crystal	symmetry	method	ΔE_f [eV per atom]
MgScZr2O5N	#1	r²SCAN	-3.19